Simulation summary

Task: estimate the RPBE on r2SCAN geometries result for hafnium interstitial in amorphous Ti35Al15N50 (geometry-optimized from the largest cavities, site average) (remark: the same calculation in r2SCAN missed its lab check; a learned potential made the glass; other atoms move most in some hops; an estimate, as the glass settled further at some sites; single hops understate the barrier to diffusion).
Answer: solution energy at the saddle point of the lowest-barrier hop, relative to bulk Hf 1.13 eV

Q: What does PBEsol on r2SCAN geometries give for silicon interstitial in amorphous Ta36Si14N50 (geometry-optimized from the largest cavities, site average) (remark: the same calculation in r2SCAN missed its lab check; a learned potential made the glass; some hops don't start from their lowest state; the glass settled further at some sites; an estimate, as the glass settled further at some sites; single hops understate the barrier to diffusion)?
A: The solution energy at the saddle point of the lowest-barrier hop, relative to bulk Si is 1.40 eV.

Q: What does r2SCAN give for zinc interstitial in amorphous Ru70Ta30 (geometry-optimized from the largest cavities, site average) (remark: not checked against measurements; a learned potential made the glass; some hops end in hardly any well; other atoms move most in some hops)?
A: The solution energy at the saddle point of the lowest-barrier hop, relative to bulk Zn is 1.50 eV.

Task: estimate the PBEsol on r2SCAN geometries result for an extra W atom in amorphous W2C (relaxed from the largest voids, mean over sites) (remark: the same calculation in r2SCAN missed its lab check; a learned potential made the glass; the glass settled further at some sites; an estimate, as the glass settled further at some sites; a lower path may be missing; some hops don't start from their lowest state; single hops understate the barrier to diffusion).
Answer: solution energy at the saddle point of the lowest-barrier hop, relative to bulk W 3.00 eV

Q: What does r2SCAN give for zinc interstitial in amorphous Ta36Si14N50 (geometry-optimized from the largest cavities, site average) (remark: this method missed its lab check; a learned potential made the glass; other atoms move most in some hops; the glass settled further at some sites; a lower path may be missing; an estimate, as the glass settled further at some sites; single hops understate the barrier to diffusion)?
A: The solution energy at the saddle point of the lowest-barrier hop, relative to bulk Zn is 2.30 eV.

Q: What does r2SCAN give for an extra Nb atom in amorphous Ru72B28 (relaxed from the largest voids, mean over sites) (remark: not checked against measurements; a learned potential made the glass; other atoms move most in some hops)?
A: The solution energy at the saddle point of the lowest-barrier hop, relative to bulk Nb is 2.01 eV.

Q: What does r2SCAN give for tin interstitial in amorphous Ta4N5 (geometry-optimized from the largest cavities, site average) (remark: this method missed its lab check; a learned potential made the glass; other atoms move most in some hops; an estimate, as the glass settled further at some sites; single hops understate the barrier to diffusion)?
A: The solution energy at the saddle point of the lowest-barrier hop, relative to bulk Sn is 4.08 eV.

Task: estimate the r2SCAN result for an extra Rh atom in amorphous W2N (relaxed from the largest voids, mean over sites) (remark: this method missed its lab check; a learned potential made the glass; the glass settled further at some sites; an estimate, as the glass settled further at some sites; single hops understate the barrier to diffusion).
Answer: solution energy at the saddle point of the lowest-barrier hop, relative to bulk Rh 1.70 eV